crystal; symmetry; theory; result
orthorhombic CsEuSe3Zn; No. 63; r²SCAN+rVV10; "principal component of the electric field gradient at the cesium site 4.69 ×10²¹ V/m²; asymmetry parameter η of the Cs EFG tensor 0.67; absolute value of the nuclear quadrupole coupling constant of cesium 0.389 MHz; highest nuclear quadrupole resonance frequency of cesium 0.079 MHz; principal component of the electric field gradient at the zinc site -3.73 ×10²¹ V/m²; asymmetry parameter η of the Zn EFG tensor 0.10"
tetragonal AgAs3Pt4Sr2; No. 115; DFT-r2SCAN; "principal component of the electric field gradient at the strontium site 0.46 ×10²¹ V/m²; asymmetry parameter η of the Sr EFG tensor 0.84; absolute value of the nuclear quadrupole coupling constant of strontium 3.36 MHz; highest nuclear quadrupole resonance frequency of strontium 0.527 MHz; principal component of the electric field gradient at the silver site 3.50 ×10²¹ V/m²; asymmetry parameter η of the Ag EFG tensor 0.00"
monoclinic O6ReSr3; No. 14; DFT-r2SCAN; "principal component of the electric field gradient at the rhenium site 19.3 ×10²¹ V/m²; asymmetry parameter η of the Re EFG tensor 0.65; absolute value of the nuclear quadrupole coupling constant of rhenium 904 MHz; highest nuclear quadrupole resonance frequency of rhenium 254 MHz"
rhombohedral GaNi3Rh3; No. 148; DFT-r2SCAN; "principal component of the electric field gradient at the gallium site 2.15 ×10²¹ V/m²; asymmetry parameter η of the Ga EFG tensor 0.00; absolute value of the nuclear quadrupole coupling constant of gallium 8.87 MHz; highest nuclear quadrupole resonance frequency of gallium 4.44 MHz"
tetragonal Hf4Ru5Sc; No. 123; DFT-r2SCAN; "principal component of the electric field gradient at the scandium site -0.22 ×10²¹ V/m²; asymmetry parameter η of the Sc EFG tensor 0.00; absolute value of the nuclear quadrupole coupling constant of scandium 1.18 MHz; highest nuclear quadrupole resonance frequency of scandium 0.253 MHz"
monoclinic H6LiN3Sn; No. 14; r²SCAN+rVV10; "principal component of the electric field gradient at the lithium site 0.21 ×10²¹ V/m²; asymmetry parameter η of the Li EFG tensor 0.68; absolute value of the nuclear quadrupole coupling constant of lithium 0.199 MHz; highest nuclear quadrupole resonance frequency of lithium 0.107 MHz; principal component of the electric field gradient at the tin site -30.0 ×10²¹ V/m²; asymmetry parameter η of the Sn EFG tensor 0.09"
Li2CeSnBr8; P-1; r²SCAN+rVV10; "principal component of the electric field gradient at the lithium site 0.068 ×10²¹ V/m²; asymmetry parameter η of the Li EFG tensor 0.80; absolute value of the nuclear quadrupole coupling constant of lithium 0.065 MHz; highest nuclear quadrupole resonance frequency of lithium 0.036 MHz; principal component of the electric field gradient at the tin site -6.83 ×10²¹ V/m²; asymmetry parameter η of the Sn EFG tensor 0.80"
tetragonal AsAu4Ge3Sr2; No. 115; DFT-r2SCAN; "principal component of the electric field gradient at the strontium site 1.23 ×10²¹ V/m²; asymmetry parameter η of the Sr EFG tensor 0.59; absolute value of the nuclear quadrupole coupling constant of strontium 9.05 MHz; highest nuclear quadrupole resonance frequency of strontium 1.46 MHz; principal component of the electric field gradient at the arsenic site -7.88 ×10²¹ V/m²; asymmetry parameter η of the As EFG tensor 0.00"